Bi-2223 (Sr2Ca2Bi2Cu3O10): calculated and measured properties

Density. Calculations give 6.46 g/cm³ with r²SCAN and 6.41 g/cm³ with r2SCAN+U. Measurements give 6500 kg/m³, or 6.5 g/cm³ (Bi2223).